crystal	system	functional	remark	result
reaction Ru(Me-amd)* → Ru* + Me-amd* on Ru(10-15)	Me-amd: N,N'-dimethylacetamidinate	RPBE//rev-vdW-DF2	no saddle was found on the path	activation energy along the proposed path, from the adsorbed reactant 0.13 eV
the reaction Al(CH2CHCH2)(C2H5)* → Al(C2H5)* + CH2CHCH2* on Al/Ni-terminated NiAl(110)	-	optB88-vdW//rev-vdW-DF2	the same calculation in rev-vdW-DF2 missed its lab check; no saddle was found on the path	activation energy along the proposed path, from the adsorbed reactant 0.39 eV
*MoBr2 → *MoBr + *Br on Mo(110) predosed with boron to 23.2 atoms nm⁻²	1.12 nm² cell	RPBE//rev-vdW-DF2	no saddle, as the path falls straight to the products; the top lies below the separated reactants or products	activation energy along the proposed path, from the adsorbed reactant -0.11 eV; maximum of the proposed path's energy profile (separately adsorbed products set to zero) 0.39 eV
the reaction SiH3OH* → SiH2OH* + H* on Si-terminated Mo3Si(110)	-	optB88-vdW//rev-vdW-DF2	the same calculation in rev-vdW-DF2 missed its lab check; no saddle was found on the path; the top lies below the separated reactants or products	activation energy along the proposed path, from the adsorbed reactant 0.20 eV; energy of the highest point on the proposed path relative to the gas-phase reactant -1.24 eV
the reaction MoOCl3* → MoCl3* + O* on Mo/Si-terminated tetragonal MoSi2(110)	-	rev-vdW-DF2	this method missed its lab check; no saddle, as the path falls straight to the products	activation energy along the proposed path, from the adsorbed reactant 0.73 eV; energy of the highest point on the proposed path relative to the gas-phase reactant -3.90 eV
SiH3SiH2(ads) → SiH3(ads) + SiH2(ads) on CoSi2(111) with Si termination	-	rev-vdW-DF2	this method missed its lab check; a bond is so stretched that an adsorbate may be little more than its pieces; no saddle was found on the path	activation energy along the proposed path, from the adsorbed reactant 0.05 eV
reaction AlH(acac)* → Al(acac)* + H* on Ir(111)	acac: acetylacetonate	r2SCAN+rVV10//rev-vdW-DF2	the same calculation in rev-vdW-DF2 missed its lab check; a stray imaginary mode, so a lower structure may lie near; no saddle was found on the path	activation energy along the proposed path, from the adsorbed reactant 0.21 eV
reaction Al(acac)(CH3)2* → Al(acac)(CH3)* + CH3* on Al-terminated RuAl(100)	acac: acetylacetonate	optB88-vdW//rev-vdW-DF2	the same calculation in rev-vdW-DF2 missed its lab check; no saddle, as the path falls straight to the products	activation energy along the proposed path, from the adsorbed reactant 0.50 eV; energy of the highest point on the proposed path relative to the gas-phase reactant -2.32 eV
cleavage of Ir(CH2CHCH2)2(CH2CCH2)* into Ir(CH2CHCH2)2* and CH2CCH2* on IrSi(011) terminated by Si (axis convention b < a < c)	-	r2SCAN+rVV10//rev-vdW-DF2	the same calculation in rev-vdW-DF2 missed its lab check; the barrier may be far too high, as the path may not begin at the reactant's lowest pose; no saddle was found on the path	activation energy along the proposed path, from the adsorbed reactant 0.82 eV
reaction NbCp(CO)* → Nb(Cp)* + CO* on Si-terminated NbSi2(10-12)	-	optB88-vdW//rev-vdW-DF2	the same calculation in rev-vdW-DF2 missed its lab check; the surface itself rearranges; no saddle, as the path falls straight to the products	activation energy along the proposed path, from the adsorbed reactant 0.36 eV
the reaction Ti(HF)(NH)F2* → Ti(NH)F2* + HF* on N/Ti-terminated TiN(100)	-	r2SCAN+rVV10//rev-vdW-DF2	the same calculation in rev-vdW-DF2 missed its lab check; freeing the products takes more than this barrier; no saddle, as the path falls straight to the products; a reactant or product has no intact minimum	activation energy along the proposed path, from the adsorbed reactant 0.21 eV
*TiBr4 → *TiBr3 + *Br on Al3Ti(110) (Al-terminated)	-	r2SCAN+rVV10//rev-vdW-DF2	the same calculation in rev-vdW-DF2 missed its lab check; may include the slab's own magnetism; the program warned about an electronic state; no saddle was found on the path	activation energy along the proposed path, from the adsorbed reactant 0.24 eV
the reaction Rh(cyclo[CCHCHCHCH])(cod)* → Rh(cod)* + cyclo[CCHCHCHCH]* on Rh(211)	cod: 1,5-cyclooctadiene	RPBE//rev-vdW-DF2	no saddle, and the path may rise further	activation energy along the proposed path, from the adsorbed reactant 0.51 eV
*AlH(CH3)2F → *Al(CH3)2F + *H on Al3Ta(110) (Al-terminated)	-	RPBE//rev-vdW-DF2	an earlier saddle may be higher; no saddle was found on the path; the top lies below the separated reactants or products	activation energy along the proposed path, from the adsorbed reactant 0.44 eV
*SiH3SiH2 → *SiH3 + *SiH2 on the Si-terminated (112) facet of tetragonal-phase WSi2	-	rev-vdW-DF2	this method missed its lab check; no saddle, as the path falls straight to the products	activation energy along the proposed path, from the adsorbed reactant 0.40 eV
the reaction Al(C2H5)2I* → Al(C2H5)2* + I* on Al/Sc-terminated Al3Sc(111)	-	RPBE//rev-vdW-DF2	an adsorbate has partly split; no saddle, as the path falls straight to the products	activation energy along the proposed path, from the adsorbed reactant 0.04 eV